Calculated properties

The band of the O-H stretch of weakly hydrogen-bonded OH bonded to Ga (one mode per cell) at the reacting site before the step O-H* + O-ZnEt* → (O)2Zn* + C2H6 (earlier: ZnEt2 binds at O-H and loses Et as C2H6) on InGaZnO4 (amorphous, surface OH: 6.9 nm⁻²) (in-plane cell area of 1.2 nm²) was studied in DFT-PBEsol (remark: one small patch, and a learned potential made the glass), where its mean length of the stretching bonds equals 0.986 Å. The band of the O-H stretch of weakly hydrogen-bonded OH bonded to Si (the higher in wavenumber of 2 such; 2 modes per cell) at the reacting site before the step O-H* + SiMe2(NMe2)2 → O-SiMe(NMe2)2* + CH4 on hydroxylated (101) face of α-cristobalite SiO2 with 4.9 OH nm⁻² present as single silanols (in-plane cell area of 1.6 nm²) was studied in rev-vdW-DF2, where its mean length of the stretching bonds equals 0.976 Å. The band of the antisymmetric Mo-F stretch of F bonded to Mo (one mode per cell) at the reacting site after the step MoF6 → MoF5* + F* on (0001)-oriented α-Al2O3 with a bare surface (in-plane cell area of 1.4 nm²) was studied in HSE06-D3(BJ) (remark: the product may have lower forms), where its mean length of the stretching bonds equals 1.840 Å. The band of the C-O stretch of CO bonded to three Cu (one mode per cell) at the reacting site after the step Mo(CO)6 → Mo(CO)5* + CO* on pristine Cu(111) (in-plane cell area of 0.9 nm²) was studied in DFT-PBEsol (remark: the product may have lower forms), where its mean length of the stretching bonds equals 1.174 Å.